## Nb2CP in P63/mmc
r2SCAN meta-GGA results
imaginary dielectric function ε_2 (interband only) at 0.5 eV: 35
imaginary dielectric function ε_2 (interband only) at 0.75 eV: 43
imaginary dielectric function ε_2 (interband only) at 1 eV: 35
imaginary dielectric function ε_2 (interband only) at 1.25 eV: 33
imaginary dielectric function ε_2 (interband only) at 1.5 eV: 24
imaginary dielectric function ε_2 (interband only) at 2 eV: 20

## ZrPt6Cd in P4/mmm
r2SCAN meta-GGA results
imaginary dielectric function ε_2 (interband only) at 0.5 eV: 25
imaginary dielectric function ε_2 (interband only) at 0.75 eV: 34
imaginary dielectric function ε_2 (interband only) at 1 eV: 35
imaginary dielectric function ε_2 (interband only) at 1.25 eV: 34
imaginary dielectric function ε_2 (interband only) at 1.5 eV: 28
imaginary dielectric function ε_2 (interband only) at 2 eV: 36

## Ni4Ga3Al in R3
r2SCAN meta-GGA results
⟨V_Bader⟩(Ni): 13.6 Å^3
⟨V_Bader⟩(Ga): 12.3 Å^3
⟨V_Bader⟩(Al): 6.0 Å^3

## PbKCsBr4 in I4mm
r2SCAN+rVV10 results
calculated smallest direct band-gap energy E_g,dir: 2.56 eV
calculated E_g (with SOC): 1.69 eV

## ZnPdRhTi in I-4m2
r2SCAN meta-GGA results
Re ε_r at 633 nm wavelength: 4.3
Im(ε) at 633 nm: 25

## KSbTeO6 in P312
r2SCAN + spin-orbit coupling results
valence-band spin splitting Δ_v: 3 meV
spin splitting of the conduction band: 0.00 meV

## Fe8Hf3Ge in R3m
r2SCAN meta-GGA results
shear modulus μ: 78.5 GPa
E: 202 GPa
Poisson's ratio: 0.29
theoretical density: 10.4 g/cc
B: 158 GPa
universal anisotropy index A^U: 0.19

## NbTiCu6S8 in P-4m2
r2SCAN meta-GGA results
nearest-neighbour Ti–S distance: 2.26 Å
nearest-neighbour Nb–S distance: 2.30 Å
nearest-neighbour Cu–S distance: 2.33 Å